Calculated properties

Calculations on parawollastonite (CaSiO3) (P21/c) (at 300 K) with r2SCAN yield a cubic forces at classical thermal displacements percent of harmonic of 14, a four phonon percent of heat carrying phonons scattering of 7 and a tunnelling percent of conductivity of 17.